{"compound": "BiSbSTe2", "space_group": "Cm", "method": "r2SCAN+D3(BJ)", "wavenumber of the lowest-lying optical phonon at the Brillouin zone centre (negative if imaginary) [cm-1]": -28.52}